First-principles data

## cesium tetrachlorocobaltate in Pnma
r2SCAN+U+rVV10 results
net magnetization: 0.00 μ_B/atom

## Mo2WS5 in Cm
r2SCAN+rVV10 results
volume: 19.3 Å^3/atom

## TiS2I2 in C2/m
r2SCAN+rVV10 results
computed E_g: 0.91 eV

## LiOH·4H2O in Cm
r2SCAN+D4 results
mass per unit volume: 1.53 g/cm³
signed distance to the hull of all other phases (positive above): 55 meV/atom

## potassium hexafluoroniobate in Fm-3m
r2SCAN meta-GGA results
electronic contribution to the dielectric constant from r2SCAN: 1.72

## ordered Rb0.5Li0.5F in C2/c
r2SCAN0 results
computed E_g: 9.92 eV

## La2C6Sb in P-3m1
r2SCAN+rVV10 results
formation energy from the elements: -0.45 eV atom⁻¹

## Be3Al2C3 in P63mc
DFT (PBE) results
formation energy from the elements: -0.12 eV atom⁻¹

## BiBeK in P6_3/mmc
r2SCAN+rVV10 results
volume: 29.0 Å^3/atom

## FeTaSe3 in P21/m
r2SCAN+rVV10 results
formation energy from the elements: -0.70 eV atom⁻¹

## K2SiAs2 in Ibam
r2SCAN meta-GGA results
volume: 29.6 Å^3/atom

## ReRuCl6 in P-31m
r2SCAN meta-GGA results
mass per unit volume: 4.07 g/cm³
signed distance to the hull of all other phases (positive above): 49 meV/atom
crystal binding energy relative to isolated atoms: 3.48 eV atom⁻¹

## Gd3CCl4 in P3m1
r2SCAN+rVV10 results
mass per unit volume: 5.48 g/cm³
signed distance to the hull of all other phases (positive above): 21 meV/atom
crystal binding energy relative to isolated atoms: 5.24 eV atom⁻¹
electronic DOS g(E_F): 0.08 per eV per atom

## Sn2ZnNa6 in C2/m
HSE06 hybrid DFT results
computed smallest valence-to-conduction band separation at the same k-point: 0.40 eV

## EuCa3N2I2 in Pm
r2SCAN meta-GGA results
computed E_g: 0.29 eV

## TiCaSrO4 in Ama2
r2SCAN meta-GGA results
net magnetization: 0.00 μ_B/atom